DFT results

We ran LAK with a full core hole on r²SCAN geometries on an O atom (neighbours Ga at 1.86 Å (which has 4 O), Ga at 2.04 Å (5 O), In at 2.15 Å (6 O)) in InGaZnO4 (amorphous) (sample 3, generated by quenching, no defect introduced, smeared by 1 eV, energy axis anchored to the peak position measured for ZnO) (remark: not checked against measurements; a learned potential made the glass) and found that its maximum cross-section σ_max of the 1st of 2 O K-edge absorption peaks is 0.94 Mb and its peak absorption cross section at the oxygen K edge (2nd peak out of 2) is 0.74 Mb.